DFT results

| formula | space group | method | mean Br-site bond distance (CN = 3) [Å] |
|---|---|---|---|
| SnPbBr4 | P2/m, #10 | rev-vdW-DF2 | 3.037 |
| CuGaBr4 | P2/m | PBE+D3(BJ) | 2.613 |